Simulation summary

## TiVO4 (Pca21), Al substituting for V, 1 in 8
PBEsol results
total magnetic moment per cell: 6 μ_B
highest spin moment of any atom: 0.698 μ_B

## layered hexagonal MgMoN2, Cr substituting for Mg, substitution level 1/8
r2SCAN+rVV10 results
total magnetic moment per cell: 4 μ_B
highest spin moment of any atom: 3.005 μ_B